DFT results

Ca6InGaO2 in Fm-3m by r2SCAN+D3(BJ) => average DOS within approximately ±0.4 eV of the Fermi level 0.517 states/eV per atom
Ir6Zn3ZrAl2 in Immm by HISS => average DOS within approximately ±0.4 eV of the Fermi level 0.161 states/eV per atom
Ta2Pt3 in Fmmm by PBEsol => average DOS within approximately ±0.4 eV of the Fermi level 0.580 states/eV per atom, highest Γ-point phonon frequency of the simulation cell 205.6 cm^-1
ordered Ti0.75Hf0.25 in P63/mmc by HSE06 => average DOS within approximately ±0.4 eV of the Fermi level 0.703 states/eV per atom, highest Γ-point phonon frequency of the simulation cell 256.2 cm^-1
CoNi3Si8 in Pm-3m by PBEsol => average DOS within approximately ±0.4 eV of the Fermi level 0.171 states/eV per atom
Re4CoNiSn6 in Immm by HSE06 => average DOS within approximately ±0.4 eV of the Fermi level 0.298 states/eV per atom, highest Γ-point phonon frequency of the simulation cell 233.8 cm^-1
YGe in P21/m by AM05 => average DOS within approximately ±0.4 eV of the Fermi level 0.508 states/eV per atom
Ba3CaZn4Ge4 in C2/m by HISS => average DOS within approximately ±0.4 eV of the Fermi level 0.135 states/eV per atom, energy of mixing ΔE_mix (reference states: BaZnGe and CaZnGe, both in space group P63/mmc) 16.15 meV atom⁻¹
BaPdSi3 in Fmm2 by vdW-DF2 => average DOS within approximately ±0.4 eV of the Fermi level 0.398 states/eV per atom
In6S2Se2Te5 in C2/m by optB86b-vdW => average DOS within approximately ±0.4 eV of the Fermi level 0.261 states/eV per atom
Ni4Al3Ge in Im-3m by HSE06 => average DOS within approximately ±0.4 eV of the Fermi level 0.268 states/eV per atom, isotropic shear modulus μ (Hill approximation) 73.55 GPa, VRH-averaged elastic modulus E 193.6 GPa, highest Γ-point phonon frequency of the simulation cell 346.1 cm^-1, energy of mixing ΔE_mix (reference states: NiAl and NiGe, both in space group Pm-3m) -34.65 meV atom⁻¹, VRH Poisson's ratio 0.316
ordered InP0.25As0.75 in C2/m by PBEsol => average DOS within approximately ±0.4 eV of the Fermi level 0.488 states/eV per atom, isotropic shear modulus μ (Hill approximation) 31.07 GPa, VRH-averaged elastic modulus E 81.78 GPa, VRH Poisson's ratio 0.316, polycrystalline longitudinal elastic wave velocity vl 4.138 km/s, isotropic aggregate VS 2.146 km/s
HfZrTiN3 in P-3m1 by WC => average DOS within approximately ±0.4 eV of the Fermi level 0.347 states/eV per atom
TaCr2C2N in Amm2 by r2SCAN+rVV10 => average DOS within approximately ±0.4 eV of the Fermi level 0.324 states/eV per atom
NbV3Pd8 in C2/m, using the Ta3NbPd8 cell parameters by LDA (VWN) => average DOS within approximately ±0.4 eV of the Fermi level 0.882 states/eV per atom, maximum site-projected spin moment 0.000 μ_B
AlB2-type manganese diboride in P6/mmm, [0001]–[11-20] shear strain: +2.25% by HSE06 => average DOS within approximately ±0.4 eV of the Fermi level 0.086 states/eV per atom, highest Γ-point phonon frequency of the simulation cell 925.9 cm^-1, ΔE vs. the undeformed cell 1.477 meV atom⁻¹, shear stress τ 2.562 GPa